cubic Al3Sc in Pm-3m, No. 221, L12 phase, triaxial (hydrostatic) tensile loading | r2SCAN | lowest phonon frequency (over a small supercell's wavevectors without the translations, negative if imaginary, at 8% mean linear strain): 2.83 THz | lowest phonon frequency (over a small supercell's wavevectors without the translations, negative if imaginary, at 10% mean linear strain): 1.90 THz
monoclinic HfO2 in P21/c, Y on Hf's site next to Zr on Hf's site, charge +1, spin 1, about C1 symmetry, nucleus: O with 2 Hf at 2.10 to 2.12 Å, 1 Y at 2.25 Å and 1 O at 2.27 Å, 2.65 Å from the atom with the most spin | HSE06 | isotropic ¹⁷O hyperfine coupling a: -31.7 MHz | axial ¹⁷O hyperfine coupling b (A∥ = a + 2b): -38.6 MHz | quadrupole coupling eQVzz/h of ¹⁷O: -8.87 MHz | field-gradient asymmetry η: 0.20 | net spin on the atom (in its Voronoi cell): 0.493 electrons | net s spin on the atom (in its PAW sphere): 0.011 electrons
GaP, substitutional tellurium impurity at the phosphorus site neighboring a gallium vacancy defect (TeP–VGa), charge -2, atom: P with 3 Ga at 2.31 to 2.32 Å, 2.2 Å from the defect | PBEsol ΔSCF on r2SCAN geometries (remark: such values missed their lab check, which had only other elements; one k-point can split like atoms by about 0.3 eV) | core-level P 2p binding-energy shift (relative to the perfect crystal): -1.27 eV
InN(10-10) clean surface, reaction N2H4(g) → N2H3* + H* (dissociative adsorption; N2H3 goes to the In atom and H to the N atom) at two bonded surface atoms (bare In and bare N), surface supercell of 1.61 nm² | RPBE//r2SCAN+rVV10 (remark: not checked against measurements) | adsorption energy before reaction (negative if bound): -1.03 eV | reaction energy (from the separated reactants to the product): -1.93 eV
BiSbTe3 in P2/m, Gd on Bi's site, an ordered alloy | r2SCAN+rVV10 | distance from the Gd atom to its nearest neighbour, Te (charge 0): 3.10 Å | displacement of the Gd atom from the lattice site (charge 0): 0.14 Å
Si, indium at a substitutional site neighboring platinum at a substitutional site (InSi–PtSi), N↑ − N↓ equivalent to 1 μB at q = 0 and 0 μB at q = -1 | HISS (remark: such values missed their lab check) | vertical emission energy if radiative (electron capture at charge 0): 0.39 eV | vertical photoionization energy (electron release from charge -1): 0.76 eV | vertical emission energy if radiative (hole capture at charge -1): 0.66 eV | vertical photoionization energy (hole release from charge 0): 1.03 eV
amorphous mixed oxide of indium, gallium and zinc in the atomic proportions 4:2:3, H atom (neighbours Zn at 1.69 Å (which has 2 O), Zn at 1.82 Å (3 O); nearest O at 2.54 and 2.58 Å) at an O vacancy with one H 2.2 Å away (charge -1; as H on metal; the missing O was bonded to 1 In, 1 Ga and 2 Zn; the metals nearest to the vacant site are Zn at 1.4 Å, Ga at 1.5 Å, Zn at 2.0 Å, In at 2.4 Å and Zn at 3.4 Å) | r2SCAN (remark: such values missed their lab check, which had only other elements; a learned potential made the glass; it may ionize in a larger cell; metals trap two of the electrons, and in HSE06 such forms are almost never as stable as charge +1; the sign means little, as η is near 1) | quadrupole coupling C_Q of ²H: 0.030 MHz | field-gradient asymmetry η: 0.92
GaAs in F-43m, No. 216, ordered alloy with Se substituting for 1 of 8 As atoms, electrically neutral F-43m cell of Ga8As7Se, tensile test along [111], fully relaxed apart from the imposed strain | r2SCAN | volume change (at 13.2% tensile strain): 8.6 % | volume change (at 13.8% tensile strain): 9.0 % | volume change (at 14.4% tensile strain): 9.6 % | volume change (at 15% tensile strain): 10.2 %
cubic V3Si in Pm-3n, No. 223, random distribution of vanadium vacancies, defect site fraction 6.2/100 overall, 8% on V sites, spin-polarized with FM initial guess | LDA on PBEsol geometries | mean size of an atom's magnetic moment: 0.00 μB | largest size of an atom's magnetic moment: 0.00 μB
In–As oxidation by H2O2(aq) in InAs modeled as the In(OH)2(H2O)-AsH2 cluster, pathway other than the lowest located, oxidation via two or more elementary steps, 3 additional waters treated explicitly, 1 molar etchant | ωB97M-V/C-PCM//B3LYP-D4 (remark: this method missed its lab check; probably too high, as this functional overestimates saddles with a long O-O bond; the metal has fewer neighbors than in many solids, so may react far more easily than its film; the metal may hold too few waters; ωB97M-V's barriers on metals are below measured ones) | Gibbs energy barrier at 25 °C (largest rise from the reactants or any minimum reached first): 116.0 kJ/mol
dangling bond on an As atom bonded to one Al, one Ga and one In, near the interface of Al2O3 with As-terminated In0.5Ga0.5As(001), 1.0 Å into the In0.5Ga0.5As from interface 2, the lower As-terminated (001) face of In0.5Ga0.5As against Al2O3, total charge 0, reaction: As-H + HCl → As-Cl + H2 | HSE06 (remark: one path at one site in one model; an end point may not be fully relaxed; the path dips below its end; not checked against measurements) | reaction energy (final less initial state): -0.61 eV
(100) germanium substrate, originally bare with buckled dimers in a p(2×2) pattern, that has taken up 0.8 × 10¹⁴ HCl/cm², recoil ejection of GeCl from the surface, surface-normal impulse toward the vacuum on all of GeCl, linked to the slab by 3 Ge–Ge bonds, its Ge located 2.04 Å below the uppermost atom, 1.28 nm² cell at 0 K | PBEsol on r2SCAN geometries (remark: the same calculation in r2SCAN missed its lab check on differences between elements' cohesive energies) | frozen-atom removal energy (to take neutral GeCl far away with every atom frozen): 4.77 eV
single absorbed water molecule in amorphous Ga2O3 (as H2O or 2 OH), at a site beside a void where it rests at charge 0 as two hydroxyls, with O bonded to Ga at 1.82 Å, Ga at 2.08 Å, and O bonded to Ga at 1.88 Å, Ga at 1.98 Å | HSE06 (relaxed in HSE06) (remark: a learned potential made the glass; not checked against measurements, and a related check on crystals missed; one site in one model) | energy as two hydroxyls less that as the whole molecule: -0.39 eV
Si3N4/Al0.25Ga0.75N system (polar Al0.25Ga0.75N orientations), Si atom (bonded to 4 N at 1.68 to 1.88 Å; 2.4 Å from the defect's centre; 4.4 Å into the amorphous Si3N4 from the interface at the N face (000-1) of Al0.25Ga0.75N) at an N vacancy (charge +3; 5.3 Å into the amorphous Si3N4 from the interface at the N face (000-1) of Al0.25Ga0.75N) in a stack | HSE06 (remark: one small model of the interface; includes a wider rearrangement of the stack; atoms move off their sites) | intrinsic-atomic-orbital (IAO) charge of Si (ground state): 1.45 e
amorphous In-Ga-Zn oxide (In:Ga:Zn = 1:1:2), Zn atom (bonded to 4 O; 2.92 Å from the defect) at two interstitial H from a split H2 (charge 0; as one H on metal and a hydroxyl; the metals nearest to either H are Zn at 1.6 Å, Zn at 2.5 Å, In at 2.6 Å, In at 2.6 Å and In at 2.8 Å) | HSE06 on r2SCAN geometries (remark: such values missed their lab check; a learned potential made the glass) | quadrupole coupling C_Q of ⁶⁷Zn: -26.0 MHz
interstitial H near the interface of amorphous HfO2 on amorphous SiO2, 0.1 Å into the amorphous HfO2 from interface 1, bonded to 1 O at charge +1, bonded to 1 Si at charge -1, Fermi level at the VBM of amorphous HfO2, against H2 molecules | HSE06 (remark: one site in one model; the H stays a proton, with its electrons on the stack's own atoms; not checked against measurements) | formation energy (charge 0): 2.15 eV